DFT results

When Pb4SSeTe2 in R3m, No. 160 ((0001) biaxial strain, ε_∥ = +3%, ε_⊥ = 0) is calculated with rVV10, the hole eff. mass (directional harmonic avg.) is 0.120 mₑ. We ran SCAN on PbAl2ZrO6 in P4/mmm, No. 123 (remark: doubtful) and found that its hole eff. mass (directional harmonic avg.) is 0.475 mₑ. When SnSi7C8 in P3m1 is calculated with PBEsol+D3(BJ), the hole eff. mass (directional harmonic avg.) is 0.588 mₑ. When Cs4CdPb3Br12 in Im-3m (+2.4% biaxial strain in the (001) plane) is calculated with PBEsol, the hole eff. mass (directional harmonic avg.) is 0.296 mₑ, the E_strained − E_unstrained is 6.893 meV atom⁻¹ and the average in-plane stress (tensile positive) is 1.175 GPa.